* F4̄3m BP(110) with an Ibam Ba₂ZnAs₂(010) overlayer: r2SCAN+rVV10 separation work 0.702 J m-2, smallest cross-interface atomic separation 3.25 angstrom, interface dipole potential -2.23 eV